First-principles data

Within r2SCAN, Zr3Ni2Si3 (Pnma) is found to have a theoretical density of 5.95 g/cm^3, an energy relative to competing phases of 181 meV per atom, an E_coh of 5.82 eV per atom and a DOS at EF of 0.43 per eV per atom.
Within r2SCAN, LiAlSi2N4 (#7) is found to have a theoretical density of 3.13 g/cm^3, an energy relative to competing phases of 3 meV per atom and an E_coh of 5.60 eV per atom.